Computed values

At the HSE06 level, a C atom occupying a B lattice site complexed with a N antisite on the B site (CB–NB) in h-BN (at the measured lattice, charge 0, spin 1/2, about C1 symmetry, nucleus: B with 3 N at 1.45 to 1.47 Å, 2.49 Å from the atom with the most spin) (remark: in a test radical the isotropic part was over 25% off the all-electron value) shows a smallest-magnitude ¹¹B A-tensor principal component of 8.72 MHz, a boron-11 HFC principal value (second largest in magnitude) of 11.0 MHz, a ¹¹B hyperfine tensor eigenvalue of largest magnitude of 16.8 MHz and a core spin-polarisation contribution to the ¹¹B Fermi contact term of -2.61 MHz.